{"formula": "polar orthorhombic (Pca21) Hf0.5Zr0.5O2 with La on 9.38% of the cation sites and V on 9.38% of the cation sites", "case": "stress-free, one quasi-random Hf13Zr13La3V3O64 cell, single domain, axis 1 the long one and 3 along the polarization as counted from fluorite", "xc": "LDA", "remark": "not checked against measurements", "C11 [GPa]": 218, "C22 [GPa]": 308, "C33 [GPa]": 345, "C23 [GPa]": 119, "C13 [GPa]": 86, "C12 [GPa]": 80}
{"formula": "GaN (wurtzite), Be content 8.33% and Hf content 8.33% of cation sites", "case": "stress-free, Ga40Be4Hf4N48 SQS supercell, one configuration, monodomain", "xc": "HSE06", "remark": "not checked against measurements", "C11 [GPa]": 339, "C12 [GPa]": 131, "C13 [GPa]": 107, "C33 [GPa]": 345, "C44 [GPa]": 92}
{"formula": "polar Pca2₁ phase of HfO2 with 12.5 cat.% Ce", "case": "Hf28Ce4O64 SQS (one configuration), (001) film, in-plane strain -2% biaxial, single domain, long axis labelled 1, polarization axis labelled 3 with its sense taken from the fluorite parent", "xc": "r2SCAN", "remark": "not checked against measurements", "C11 [GPa]": 427, "C22 [GPa]": 409, "C33 [GPa]": 428, "C23 [GPa]": 158, "C13 [GPa]": 144, "C12 [GPa]": 189}
{"formula": "Pca21 HfO2 with N replacing 3.12% of the anions and H replacing 3.12% of the anions", "case": "zero stress, Hf32O60N2H2 supercell, single domain, axis 1 ∥ long axis, axis 3 ∥ P (fluorite reference)", "xc": "LDA", "remark": "not checked against measurements", "C11 [GPa]": 427, "C22 [GPa]": 413, "C33 [GPa]": 412, "C23 [GPa]": 143, "C13 [GPa]": 136, "C12 [GPa]": 170}